| crystal | space group | system | method | remark | isotropic part of the manganese-55 hyperfine interaction [MHz] | ⁵⁵Mn dipolar HFC constant (A∥ − A_iso)/2 [MHz] |
|---|---|---|---|---|---|---|
| wurtzite GaN | P63mc | Mn on Ga's site, charge +1, spin 3/2, about Cs symmetry, nucleus: Mn with 4 N at 1.87 to 1.91 Å, part of the defect and with the most spin | HSE06 | transition-metal guests' couplings missed their lab check; the orbital term is left out, and may be large | -86.3 | -27.9 |
| zinc monoxide | - | manganese substituting for zinc, charge 0, spin 5/2, about C3v symmetry, nucleus: Mn with 4 O at 2.03 to 2.04 Å, part of the defect and with the most spin | PBEsol on HSE06 geometries | transition-metal guests' couplings missed their lab check; the orbital term is left out, and may be large | -110 | 0.12 |
| HfZrO4 | Pc | Mn on Hf's site, polar orthorhombic phase, Hf and Zr in alternate (001) planes, charge 0, spin 3/2, about C1 symmetry, nucleus: Mn with 6 O at 1.85 to 2.06 Å, part of the defect and with the most spin | PBEsol on HSE06 geometries | transition-metal guests' couplings missed their lab check; the orbital term is left out, and may be large | -117 | 6.64 |
| zinc-blende SiGe | F-43m | interstitial Mn, an ordered alloy, charge 0, spin 3/2, about C3v symmetry, nucleus: Mn with 4 Si at 2.43 to 2.53 Å and 6 Ge at 2.77 to 2.86 Å, part of the defect and with the most spin | r2SCAN on HSE06 geometries | transition-metal guests' couplings missed their lab check; the ground state is unsure; the orbital term is left out, and may be large | -79.5 | 10.3 |